Pd3 Rh1 Zn4 in Pmmm, orthorhombic
functional: r2SCAN
elastic constant C44: 53.7 GPa
elastic constant C55: 93.0 GPa
elastic constant C66: 94.1 GPa

Ag2 Ge1 Hg1 Se2 Te2 in C2, monoclinic
functional: r2SCAN+rVV10
average Bader volume of Ag: 23.7 Å^3
average Bader volume of Hg: 28.3 Å^3
average Bader volume of Ge: 18.5 Å^3
average Bader volume of Te: 36.3 Å^3
average Bader volume of Se: 29.9 Å^3

Al2 Ca2 O7 Si1 in P21, monoclinic
functional: r2SCAN shifted to the HSE06 gap
threshold energy for direct absorption of 1 per micrometer: 6.53 eV
calculated absorption edge offset above Eg: 0.41 eV
threshold energy for direct absorption of 10 per micrometer: 7.42 eV
direct contribution to the absorption coefficient at 589 nm: 0.00 per μm
photovoltaic efficiency limit of a 0.5 μm film from direct optical transitions: 0.0 %

FrBiMgTe3 in P21/m
functional: r2SCAN+rVV10
occupied Te 5p band center relative to the valence band maximum: -1.46 eV

Ge1 H2 Sr3 in Cmcm, orthorhombic
functional: r2SCAN+rVV10
calculated direct gap Eg^dir: 0.60 eV

La6Bi3As2Te in C2/m
functional: r2SCAN+rVV10
La 5d PDOS at EF (states/eV/La atom): 0.36
La 4f PDOS at EF (states/eV/La atom): 0.047
Bi 6s PDOS at EF (states/eV/Bi atom): 0.001
Bi 6p PDOS at EF (states/eV/Bi atom): 0.072
As 4s PDOS at EF (states/eV/As atom): 0.001
As 4p PDOS at EF (states/eV/As atom): 0.047

Cl2 F4 Mo1 Tl2 in C2/m, monoclinic
functional: r2SCAN+U
calculated direct gap Eg^dir: 2.20 eV
calculated band gap with SOC: 2.11 eV

Nb1 Rb3 Se2 Te2 in Fmm2, orthorhombic
functional: r2SCAN+rVV10
effective mass of electrons along the crystallographic b axis: 0.72 m_e
electron m* (∥ a): 1.3 m_e
electron effective mass along the c axis: 1.7 m_e

H3 Ni1 Yb1 in Pm-3m, cubic
functional: r2SCAN
compression modulus: 115 GPa

Cr1 V4 W5 in P4/mmm, tetragonal
functional: r2SCAN
resistivity × MFP, worst axis: 10.5 ×10⁻¹⁶ Ω m²

CaPdTe in P63mc
functional: r2SCAN
reflectance (λ = 450 nm): 43 %
reflectance (λ = 550 nm): 46 %
reflectance (λ = 633 nm): 41 %
reflectance (λ = 650 nm): 40 %

Sr2HfRuO6 in Fm-3m, 99Ru Mössbauer spectrum
functional: r2SCAN
ruthenium isomer shift referenced to metallic ruthenium: -0.21 mm/s
e²qQ for Ru: 0.00 mm/s